r2SCAN+U gives the lanthanum manganese americium oxide LaMn4Am3O12 (space group Pm) a magnetization of 0.095 T and a DOS spin polarization at E_F of 26 %. r2SCAN+rVV10 gives the manganese vanadium selenide Mn2VSe6 (space group C2/m) a magnetization of 0.43 T and a DOS spin polarization at E_F of 70 %.